First-principles data

crystal & method & remark & result \\
\hline
melt-quenched amorphous Cu$_{62}$Y$_{38}$ & r2SCAN & a learned potential made the glass; this method failed its lab check & total thermal conductivity (600 K) 10.9 W/(m K) \\
melt-quenched amorphous La$_{44}$Ca$_{30}$Ti$_{26}$ & r2SCAN & a learned potential made the glass; the alloy has partly unmixed; this method failed its lab check & total thermal conductivity (100 K) 1.47 W/(m K); total thermal conductivity (150 K) 2.11 W/(m K); total thermal conductivity (200 K) 2.74 W/(m K); total thermal conductivity (250 K) 3.38 W/(m K); total thermal conductivity (400 K) 5.34 W/(m K); total thermal conductivity (500 K) 6.69 W/(m K) \\
melt-quenched amorphous Ca$_{70}$Zr$_{20}$Mg$_{10}$ & r2SCAN & a learned potential made the glass; the alloy has partly unmixed; this method failed its lab check & total thermal conductivity (600 K) 13.3 W/(m K) \\
melt-quenched amorphous Ni$_{66}$Si$_8$B$_{15}$P$_{11}$ & r2SCAN & a learned potential made the glass; this method failed its lab check & total thermal conductivity (600 K) 10.4 W/(m K) \\
melt-quenched amorphous Zr$_{65}$Cu$_{35}$ & r2SCAN & a learned potential made the glass; this method failed its lab check & total thermal conductivity (600 K) 10.1 W/(m K) \\
amorphous Ta70C30 & r2SCAN & a learned potential made the glass; this method failed its lab check & total thermal conductivity (100 K) 1.69 W/(m K); total thermal conductivity (150 K) 2.37 W/(m K); total thermal conductivity (200 K) 3.03 W/(m K); total thermal conductivity (250 K) 3.68 W/(m K); total thermal conductivity (400 K) 5.59 W/(m K); total thermal conductivity (500 K) 6.84 W/(m K) \\
glassy Ni$_{48}$B$_{29}$P$_{23}$ & r2SCAN & a learned potential made the glass; this method failed its lab check & total thermal conductivity (600 K) 7.87 W/(m K) \\
melt-quenched amorphous W$_{48}$Zr$_{38}$Al$_{14}$ & r2SCAN & a learned potential made the glass; this method failed its lab check & total thermal conductivity (100 K) 1.91 W/(m K); total thermal conductivity (150 K) 2.73 W/(m K); total thermal conductivity (200 K) 3.52 W/(m K); total thermal conductivity (250 K) 4.31 W/(m K); total thermal conductivity (400 K) 6.70 W/(m K); total thermal conductivity (500 K) 8.30 W/(m K) \\